Relaxed structures from a DFT study of Hhfac adsorbed on Al/Cu-terminated η2-CuAl(001) (axes b < c < a)

They can include metastable forms and reference structures, such as a clean host or a free molecule. Learned potentials proposed many of the starting structures, and made any amorphous part.

A slab (Al72C5Cu66F6H2O2), relaxed in rev-vdW-DF2 with the first 96 atoms held:
153
Lattice="12.7364 0 0 -3.9308 11.6078 0 0 0 30" pbc="T T F"
Al 2.988 1.012 6
Al 9.356 1.012 6
Cu 0.957 2.48 6.026
Cu 7.325 2.48 6.026
Al 1.677 4.881 6
Al 8.045 4.881 6
Cu -0.354 6.35 6.026
Cu 6.015 6.35 6.026
Al 0.367 8.75 6
Al 6.735 8.75 6
Cu -1.664 10.219 6.026
Cu 4.704 10.219 6.026
Al 0.236 0.08 6.053
Al 6.604 0.08 6.053
Al -1.074 3.949 6.053
Al 5.294 3.949 6.053
Al -2.385 7.819 6.053
Al 3.984 7.819 6.053
Cu 3.058 3.192 7.314
Cu 9.426 3.192 7.314
Cu 1.748 7.061 7.314
Cu 8.116 7.061 7.314
Cu 0.438 10.931 7.314
Cu 6.806 10.931 7.314
Cu 5.284 1.789 7.399
Cu 11.652 1.789 7.399
Cu 3.973 5.659 7.399
Cu 10.341 5.659 7.399
Cu 2.663 9.528 7.399
Cu 9.031 9.528 7.399
Al 0.909 2.464 8.638
Al 7.277 2.464 8.638
Al -0.401 6.334 8.638
Al 5.967 6.334 8.638
Al -1.711 10.203 8.638
Al 4.657 10.203 8.638
Al 3.487 1.181 8.86
Al 9.855 1.181 8.86
Al 2.177 5.05 8.86
Al 8.545 5.05 8.86
Al 0.866 8.919 8.86
Al 7.235 8.919 8.86
Al 4.754 3.767 9.083
Al 11.123 3.767 9.083
Al 3.444 7.636 9.083
Al 9.812 7.636 9.083
Al 2.134 11.505 9.083
Al 8.502 11.505 9.083
Cu 1.69 0.572 10.321
Cu 8.059 0.572 10.321
Cu 0.38 4.442 10.321
Cu 6.748 4.442 10.321
Cu -0.93 8.311 10.321
Cu 5.438 8.311 10.321
Cu 2.605 3.039 10.406
Cu 8.974 3.039 10.406
Cu 1.295 6.908 10.406
Cu 7.663 6.908 10.406
Cu -0.015 10.777 10.406
Cu 6.353 10.777 10.406
Al 3.986 1.35 11.72
Al 10.354 1.35 11.72
Al 0.37 2.282 11.668
Al 6.738 2.282 11.668
Cu 4.707 3.75 11.694
Cu 11.075 3.75 11.694
Al 2.676 5.219 11.72
Al 9.044 5.219 11.72
Al -0.941 6.151 11.668
Al 5.427 6.151 11.668
Cu 3.397 7.62 11.694
Cu 9.765 7.62 11.694
Al 1.366 9.088 11.72
Al 7.734 9.088 11.72
Al -2.251 10.02 11.668
Al 4.117 10.02 11.668
Cu 2.086 11.489 11.694
Cu 8.455 11.489 11.694
Cu 1.75 0.593 12.982
Cu 8.119 0.593 12.982
Cu 0.44 4.462 12.982
Cu 6.808 4.462 12.982
Cu -0.87 8.331 12.982
Cu 5.498 8.331 12.982
Cu 2.666 3.059 13.067
Cu 9.034 3.059 13.067
Cu 1.355 6.928 13.067
Cu 7.723 6.928 13.067
Cu 0.045 10.798 13.067
Cu 6.413 10.798 13.067
Al 4.659 3.734 14.305
Al 11.028 3.734 14.305
Al 3.349 7.604 14.305
Al 9.717 7.604 14.305
Al 2.039 11.473 14.305
Al 8.407 11.473 14.305
Al 0.844 2.446 14.546
Al -0.457 6.31 14.55
Al -1.77 10.184 14.544
Al 7.218 2.441 14.558
Al 5.943 6.304 14.588
Al 4.643 10.213 14.602
Al 0.81 8.899 14.732
Al 7.22 8.909 14.697
Al 3.424 1.161 14.772
Al 9.786 1.19 14.778
Al 2.127 5.029 14.773
Al 8.5 5.009 14.753
Cu 2.806 9.563 16.017
Cu 5.431 1.847 16.075
Cu 11.798 1.829 16.086
Cu 10.495 5.698 16.079
Cu 4.119 5.759 16.1
Cu 5.013 8.152 16.058
Cu 9.193 9.587 16.067
Cu 1.213 0.423 16.175
Cu 7.584 0.374 16.203
Cu -0.083 4.291 16.179
Cu 6.26 4.304 16.198
Cu -1.416 8.139 16.167
Al 10.337 3.475 17.145
Al 8.984 7.352 17.111
Al 1.373 11.239 17.135
Al 7.671 11.208 17.145
Al 4.003 3.538 17.168
Cu 8.369 4.976 17.248
Cu 0.7 8.872 17.215
Cu 7.065 8.857 17.159
Cu 3.327 1.139 17.287
Cu 9.661 1.057 17.302
Al 1.347 2.637 17.31
Al 7.676 2.586 17.331
Cu 2.042 5.054 17.291
Al 0.077 6.507 17.298
Al -1.294 10.347 17.308
Al 2.803 7.502 17.394
Al 6.297 6.452 17.548
Al 4.905 10.195 17.575
O 3.597 7.945 19.11
O 5.769 6.605 19.315
H 4.278 7.203 19.284
C 4.342 9.207 19.39
F 2.246 10.317 19.78
C 6.232 7.675 20.032
C 5.614 8.873 20.084
F 8.474 6.851 20.174
C 3.461 10.016 20.33
F 4.07 11.194 20.625
H 6.051 9.657 20.701
C 7.437 7.376 20.896
F 7.91 8.478 21.52
F 3.193 9.392 21.503
F 7.135 6.458 21.845

A slab (Al72C5Cu66F6H2O2), relaxed in rev-vdW-DF2 with the first 96 atoms held:
153
Lattice="12.7364 0 0 -3.9308 11.6078 0 0 0 30" pbc="T T F"
Al 2.988 1.012 6
Al 9.356 1.012 6
Cu 0.957 2.48 6.026
Cu 7.325 2.48 6.026
Al 1.677 4.881 6
Al 8.045 4.881 6
Cu -0.354 6.35 6.026
Cu 6.015 6.35 6.026
Al 0.367 8.75 6
Al 6.735 8.75 6
Cu -1.664 10.219 6.026
Cu 4.704 10.219 6.026
Al 0.236 0.08 6.053
Al 6.604 0.08 6.053
Al -1.074 3.949 6.053
Al 5.294 3.949 6.053
Al -2.385 7.819 6.053
Al 3.984 7.819 6.053
Cu 3.058 3.192 7.314
Cu 9.426 3.192 7.314
Cu 1.748 7.061 7.314
Cu 8.116 7.061 7.314
Cu 0.438 10.931 7.314
Cu 6.806 10.931 7.314
Cu 5.284 1.789 7.399
Cu 11.652 1.789 7.399
Cu 3.973 5.659 7.399
Cu 10.341 5.659 7.399
Cu 2.663 9.528 7.399
Cu 9.031 9.528 7.399
Al 0.909 2.464 8.638
Al 7.277 2.464 8.638
Al -0.401 6.334 8.638
Al 5.967 6.334 8.638
Al -1.711 10.203 8.638
Al 4.657 10.203 8.638
Al 3.487 1.181 8.86
Al 9.855 1.181 8.86
Al 2.177 5.05 8.86
Al 8.545 5.05 8.86
Al 0.866 8.919 8.86
Al 7.235 8.919 8.86
Al 4.754 3.767 9.083
Al 11.123 3.767 9.083
Al 3.444 7.636 9.083
Al 9.812 7.636 9.083
Al 2.134 11.505 9.083
Al 8.502 11.505 9.083
Cu 1.69 0.572 10.321
Cu 8.059 0.572 10.321
Cu 0.38 4.442 10.321
Cu 6.748 4.442 10.321
Cu -0.93 8.311 10.321
Cu 5.438 8.311 10.321
Cu 2.605 3.039 10.406
Cu 8.974 3.039 10.406
Cu 1.295 6.908 10.406
Cu 7.663 6.908 10.406
Cu -0.015 10.777 10.406
Cu 6.353 10.777 10.406
Al 3.986 1.35 11.72
Al 10.354 1.35 11.72
Al 0.37 2.282 11.668
Al 6.738 2.282 11.668
Cu 4.707 3.75 11.694
Cu 11.075 3.75 11.694
Al 2.676 5.219 11.72
Al 9.044 5.219 11.72
Al -0.941 6.151 11.668
Al 5.427 6.151 11.668
Cu 3.397 7.62 11.694
Cu 9.765 7.62 11.694
Al 1.366 9.088 11.72
Al 7.734 9.088 11.72
Al -2.251 10.02 11.668
Al 4.117 10.02 11.668
Cu 2.086 11.489 11.694
Cu 8.455 11.489 11.694
Cu 1.75 0.593 12.982
Cu 8.119 0.593 12.982
Cu 0.44 4.462 12.982
Cu 6.808 4.462 12.982
Cu -0.87 8.331 12.982
Cu 5.498 8.331 12.982
Cu 2.666 3.059 13.067
Cu 9.034 3.059 13.067
Cu 1.355 6.928 13.067
Cu 7.723 6.928 13.067
Cu 0.045 10.798 13.067
Cu 6.413 10.798 13.067
Al 4.659 3.734 14.305
Al 11.028 3.734 14.305
Al 3.349 7.604 14.305
Al 9.717 7.604 14.305
Al 2.039 11.473 14.305
Al 8.407 11.473 14.305
Al 0.851 2.445 14.544
Al -0.466 6.315 14.546
Al -1.768 10.179 14.55
Al 7.264 2.475 14.602
Al 5.908 6.31 14.557
Al 4.633 10.173 14.588
Al 3.43 1.16 14.731
Al 9.84 1.171 14.697
Al 2.114 5.031 14.772
Al 8.475 5.059 14.778
Al 0.816 8.898 14.773
Al 7.19 8.879 14.753
Cu 5.425 1.824 16.016
Cu 7.633 0.413 16.057
Cu 11.813 1.849 16.067
Cu 4.12 5.715 16.075
Cu 10.487 5.697 16.086
Cu 2.807 9.627 16.098
Cu 9.184 9.567 16.079
Cu 1.203 0.4 16.168
Cu 6.273 4.243 16.203
Cu -0.097 4.293 16.175
Cu -1.394 8.159 16.178
Cu 4.949 8.173 16.198
Al 3.992 3.5 17.134
Al 10.29 3.469 17.145
Al 9.026 7.344 17.145
Al 7.672 11.221 17.111
Cu 3.318 1.133 17.213
Cu 9.684 1.118 17.16
Al 2.692 7.407 17.167
Cu 7.058 8.845 17.248
Al 1.325 2.608 17.308
Cu 8.349 4.925 17.302
Cu 2.016 5.008 17.287
Al 0.036 6.506 17.31
Al 6.365 6.455 17.331
Cu 0.731 8.922 17.289
Al -1.234 10.375 17.298
Al 1.489 11.37 17.389
Al 4.986 10.32 17.547
Al 7.523 2.455 17.576
O 6.21 0.202 19.105
O 4.452 10.469 19.312
H 2.961 11.067 19.273
C 6.955 1.463 19.389
F 4.859 2.574 19.776
C 4.911 11.536 20.034
C 8.224 1.127 20.084
F 7.16 10.732 20.171
C 6.072 2.271 20.327
F 6.68 3.448 20.627
H 8.66 1.91 20.705
C 6.116 11.238 20.897
F 10.507 0.727 21.538
F 5.801 1.645 21.498
F 5.819 10.303 21.832

A slab (Al72C5Cu66F6H2O2), relaxed in rev-vdW-DF2 with the first 96 atoms held:
153
Lattice="12.7364 0 0 -3.9308 11.6078 0 0 0 30" pbc="T T F"
Al 2.988 1.012 6
Al 9.356 1.012 6
Cu 0.957 2.48 6.026
Cu 7.325 2.48 6.026
Al 1.677 4.881 6
Al 8.045 4.881 6
Cu -0.354 6.35 6.026
Cu 6.015 6.35 6.026
Al 0.367 8.75 6
Al 6.735 8.75 6
Cu -1.664 10.219 6.026
Cu 4.704 10.219 6.026
Al 0.236 0.08 6.053
Al 6.604 0.08 6.053
Al -1.074 3.949 6.053
Al 5.294 3.949 6.053
Al -2.385 7.819 6.053
Al 3.984 7.819 6.053
Cu 3.058 3.192 7.314
Cu 9.426 3.192 7.314
Cu 1.748 7.061 7.314
Cu 8.116 7.061 7.314
Cu 0.438 10.931 7.314
Cu 6.806 10.931 7.314
Cu 5.284 1.789 7.399
Cu 11.652 1.789 7.399
Cu 3.973 5.659 7.399
Cu 10.341 5.659 7.399
Cu 2.663 9.528 7.399
Cu 9.031 9.528 7.399
Al 0.909 2.464 8.638
Al 7.277 2.464 8.638
Al -0.401 6.334 8.638
Al 5.967 6.334 8.638
Al -1.711 10.203 8.638
Al 4.657 10.203 8.638
Al 3.487 1.181 8.86
Al 9.855 1.181 8.86
Al 2.177 5.05 8.86
Al 8.545 5.05 8.86
Al 0.866 8.919 8.86
Al 7.235 8.919 8.86
Al 4.754 3.767 9.083
Al 11.123 3.767 9.083
Al 3.444 7.636 9.083
Al 9.812 7.636 9.083
Al 2.134 11.505 9.083
Al 8.502 11.505 9.083
Cu 1.69 0.572 10.321
Cu 8.059 0.572 10.321
Cu 0.38 4.442 10.321
Cu 6.748 4.442 10.321
Cu -0.93 8.311 10.321
Cu 5.438 8.311 10.321
Cu 2.605 3.039 10.406
Cu 8.974 3.039 10.406
Cu 1.295 6.908 10.406
Cu 7.663 6.908 10.406
Cu -0.015 10.777 10.406
Cu 6.353 10.777 10.406
Al 3.986 1.35 11.72
Al 10.354 1.35 11.72
Al 0.37 2.282 11.668
Al 6.738 2.282 11.668
Cu 4.707 3.75 11.694
Cu 11.075 3.75 11.694
Al 2.676 5.219 11.72
Al 9.044 5.219 11.72
Al -0.941 6.151 11.668
Al 5.427 6.151 11.668
Cu 3.397 7.62 11.694
Cu 9.765 7.62 11.694
Al 1.366 9.088 11.72
Al 7.734 9.088 11.72
Al -2.251 10.02 11.668
Al 4.117 10.02 11.668
Cu 2.086 11.489 11.694
Cu 8.455 11.489 11.694
Cu 1.75 0.593 12.982
Cu 8.119 0.593 12.982
Cu 0.44 4.462 12.982
Cu 6.808 4.462 12.982
Cu -0.87 8.331 12.982
Cu 5.498 8.331 12.982
Cu 2.666 3.059 13.067
Cu 9.034 3.059 13.067
Cu 1.355 6.928 13.067
Cu 7.723 6.928 13.067
Cu 0.045 10.798 13.067
Cu 6.413 10.798 13.067
Al 4.659 3.734 14.305
Al 11.028 3.734 14.305
Al 3.349 7.604 14.305
Al 9.717 7.604 14.305
Al 2.039 11.473 14.305
Al 8.407 11.473 14.305
Al 0.853 2.438 14.543
Al 7.223 2.447 14.544
Al -0.466 6.287 14.522
Al 5.912 6.314 14.545
Al -1.783 10.197 14.54
Al 4.596 10.177 14.545
Al 3.431 1.181 14.744
Al 8.501 5.038 14.739
Al 9.79 1.157 14.774
Al 2.113 5.028 14.775
Al 0.816 8.886 14.821
Al 7.187 8.907 14.772
Cu 11.805 1.833 16.067
Cu 5.439 1.856 16.062
Cu 4.125 5.711 16.068
Cu 10.489 5.749 16.084
Cu -1.35 8.169 16.062
Cu 9.221 9.529 16.115
Cu 2.825 9.576 16.086
Cu 1.215 0.406 16.166
Cu 7.592 0.41 16.178
Cu -0.086 4.272 16.153
Cu 6.276 4.292 16.162
Cu 4.99 8.145 16.172
Al 10.356 3.512 17.114
Al 1.339 11.248 17.106
Cu 3.324 1.134 17.235
Al 3.985 3.516 17.151
Cu 8.394 5.007 17.218
Al 2.678 7.37 17.155
Al 7.767 11.232 17.158
Cu 9.705 1.121 17.291
Al 1.328 2.601 17.323
Al 7.703 2.613 17.311
Cu 2 5.006 17.293
Al -0.035 6.452 17.325
Al 6.469 6.5 17.289
Cu 7.125 8.851 17.284
Al 5.103 10.333 17.314
Cu 0.718 8.868 17.397
Al -1.323 10.358 17.373
Al 9.233 7.4 17.528
O 9.966 7.59 19.224
O -1.385 9.776 19.211
C -0.133 8.961 19.314
H -2.147 9.121 19.349
C -1.659 6.988 19.701
C -0.435 7.595 19.755
F 9.982 4.856 19.868
F 1.072 10.938 19.962
H 0.376 7.063 20.255
C 0.748 9.663 20.331
C -1.883 5.705 20.479
F 1.911 8.983 20.497
F -0.731 5.021 20.683
F 0.171 9.772 21.559
F 10.321 5.982 21.697

A slab (Al72C5Cu66F6H2O2), relaxed in rev-vdW-DF2 with the first 96 atoms held:
153
Lattice="12.7364 0 0 -3.9308 11.6078 0 0 0 30" pbc="T T F"
Al 2.988 1.012 6
Al 9.356 1.012 6
Cu 0.957 2.48 6.026
Cu 7.325 2.48 6.026
Al 1.677 4.881 6
Al 8.045 4.881 6
Cu -0.354 6.35 6.026
Cu 6.015 6.35 6.026
Al 0.367 8.75 6
Al 6.735 8.75 6
Cu -1.664 10.219 6.026
Cu 4.704 10.219 6.026
Al 0.236 0.08 6.053
Al 6.604 0.08 6.053
Al -1.074 3.949 6.053
Al 5.294 3.949 6.053
Al -2.385 7.819 6.053
Al 3.984 7.819 6.053
Cu 3.058 3.192 7.314
Cu 9.426 3.192 7.314
Cu 1.748 7.061 7.314
Cu 8.116 7.061 7.314
Cu 0.438 10.931 7.314
Cu 6.806 10.931 7.314
Cu 5.284 1.789 7.399
Cu 11.652 1.789 7.399
Cu 3.973 5.659 7.399
Cu 10.341 5.659 7.399
Cu 2.663 9.528 7.399
Cu 9.031 9.528 7.399
Al 0.909 2.464 8.638
Al 7.277 2.464 8.638
Al -0.401 6.334 8.638
Al 5.967 6.334 8.638
Al -1.711 10.203 8.638
Al 4.657 10.203 8.638
Al 3.487 1.181 8.86
Al 9.855 1.181 8.86
Al 2.177 5.05 8.86
Al 8.545 5.05 8.86
Al 0.866 8.919 8.86
Al 7.235 8.919 8.86
Al 4.754 3.767 9.083
Al 11.123 3.767 9.083
Al 3.444 7.636 9.083
Al 9.812 7.636 9.083
Al 2.134 11.505 9.083
Al 8.502 11.505 9.083
Cu 1.69 0.572 10.321
Cu 8.059 0.572 10.321
Cu 0.38 4.442 10.321
Cu 6.748 4.442 10.321
Cu -0.93 8.311 10.321
Cu 5.438 8.311 10.321
Cu 2.605 3.039 10.406
Cu 8.974 3.039 10.406
Cu 1.295 6.908 10.406
Cu 7.663 6.908 10.406
Cu -0.015 10.777 10.406
Cu 6.353 10.777 10.406
Al 3.986 1.35 11.72
Al 10.354 1.35 11.72
Al 0.37 2.282 11.668
Al 6.738 2.282 11.668
Cu 4.707 3.75 11.694
Cu 11.075 3.75 11.694
Al 2.676 5.219 11.72
Al 9.044 5.219 11.72
Al -0.941 6.151 11.668
Al 5.427 6.151 11.668
Cu 3.397 7.62 11.694
Cu 9.765 7.62 11.694
Al 1.366 9.088 11.72
Al 7.734 9.088 11.72
Al -2.251 10.02 11.668
Al 4.117 10.02 11.668
Cu 2.086 11.489 11.694
Cu 8.455 11.489 11.694
Cu 1.75 0.593 12.982
Cu 8.119 0.593 12.982
Cu 0.44 4.462 12.982
Cu 6.808 4.462 12.982
Cu -0.87 8.331 12.982
Cu 5.498 8.331 12.982
Cu 2.666 3.059 13.067
Cu 9.034 3.059 13.067
Cu 1.355 6.928 13.067
Cu 7.723 6.928 13.067
Cu 0.045 10.798 13.067
Cu 6.413 10.798 13.067
Al 4.659 3.734 14.305
Al 11.028 3.734 14.305
Al 3.349 7.604 14.305
Al 9.717 7.604 14.305
Al 2.039 11.473 14.305
Al 8.407 11.473 14.305
Al 7.215 2.441 14.546
Al 5.917 6.309 14.54
Al 4.599 10.188 14.549
Al 0.891 2.442 14.589
Al -0.445 6.333 14.584
Al -1.777 10.192 14.554
Al 9.808 1.175 14.719
Al 2.164 5.043 14.688
Al 3.42 1.14 14.793
Al 8.5 5.029 14.775
Al 0.808 8.922 14.75
Al 7.177 8.9 14.77
Cu 11.79 1.859 16.036
Cu 5.413 1.856 16.086
Cu -0.063 4.305 16.068
Cu 10.524 5.648 16.12
Cu 4.15 5.713 16.058
Cu 2.812 9.581 16.072
Cu 9.19 9.572 16.081
Cu 7.556 0.41 16.168
Cu 1.185 0.453 16.239
Cu 6.298 4.273 16.167
Cu -1.39 8.123 16.173
Cu 4.973 8.143 16.167
Cu 2.028 5.002 17.135
Al 2.638 7.362 17.131
Al 7.728 11.248 17.126
Al 1.326 11.26 17.141
Cu 9.683 1.097 17.177
Al 3.941 3.512 17.159
Al 9.098 7.359 17.186
Cu 0.694 8.871 17.246
Cu 3.254 1.172 17.325
Al 7.782 2.624 17.275
Cu 8.443 4.967 17.294
Al 6.432 6.459 17.302
Cu 7.088 8.849 17.283
Al -1.312 10.342 17.324
Al 5.072 10.331 17.311
Al 1.133 2.668 17.548
Al 10.545 3.463 17.517
Al -0.036 6.442 17.523
O 0.224 3.317 19.267
H 0.461 4.285 19.308
O -0.257 6.03 19.262
C 11.469 3.295 19.429
F 11.866 0.946 19.73
F -2.47 7.798 19.799
C -1.325 5.724 20.023
C 10.943 4.47 20.166
F 9.906 1.75 20.327
C 11.229 2.039 20.252
C -1.956 6.899 20.723
H 10.08 4.298 20.81
F 11.681 2.147 21.528
F 9.756 6.549 21.526
F -1.063 7.599 21.455
